First-principles data

1. (0 1 0)-oriented orthorhombic HgCd<sub>4</sub>S<sub>4</sub>Se surface (#44), 6.3 Å thick film: HSE06 theoretical smallest direct gap 2.119 eV
2. La6Co2N (C2/m), (010) surface, 7.7 Å film: HSE06 density of states within about 0.2 eV of the Fermi level 0.918 states/eV per atom